Calculated properties

GeHf5N8 [I-4]
functional: PET-MAD-S 1.6 (machine-learned potential)
remark: without LO-TO splitting
highest optical phonon frequency at Γ: 799 1/cm

B1 hafnium nitride
functional: vdW-DF-cx
remark: without LO-TO splitting
highest optical phonon frequency at Γ: 513 1/cm

GaPSZn [R3m, #160], -1.5% biaxial strain in the (0001) plane, other dimensions held
functional: PBEsol
remark: without LO-TO splitting
highest optical phonon frequency at Γ: 387 1/cm

C₂TaW [P3̄m1, #164]
functional: SevenNet-l3i5 (machine-learned potential)
remark: without LO-TO splitting
highest optical phonon frequency at Γ: 516 1/cm

Cs₄S₅V₂ [Cm, #8]
functional: PET-OMat-S (machine-learned potential)
remark: without LO-TO splitting
highest optical phonon frequency at Γ: 464 1/cm

CSSiZn [P3m1, #156]
functional: MACE-MPA-0 (machine-learned potential)
remark: without LO-TO splitting
highest optical phonon frequency at Γ: 516 1/cm

Cd₃Se₂Te [P3m1, #156], +3% biaxial strain in the (0001) plane, other dimensions held
functional: PBEsol
remark: without LO-TO splitting
highest optical phonon frequency at Γ: 175 1/cm

BaHfO₆Ti₂ [I4̄2m, #121]
functional: SevenNet-0 (machine-learned potential)
remark: without LO-TO splitting
highest optical phonon frequency at Γ: 572 1/cm